* alpha-Al2O3, zirconium-zinc pair (Zr_Al–Zn_Al), defect charge -1, electron spin 1/2, point symmetry ~C1: DFT-HSE06 net unpaired spin on all aluminum atoms combined 0.03 electrons, net unpaired spin on all oxygen atoms combined 0.26 electrons, net unpaired spin on all zinc atoms combined 0.01 electrons, net unpaired spin on all zirconium atoms combined 0.70 electrons
* AlN, cadmium-on-aluminum substitution, defect charge 0, electron spin 1/2, point symmetry close to C_3v: PBEsol on HSE06 geometries net unpaired spin on all aluminum atoms combined 0.02 electrons, net unpaired spin on all cadmium atoms combined 0.06 electrons, net unpaired spin on all nitrogen atoms combined 0.92 electrons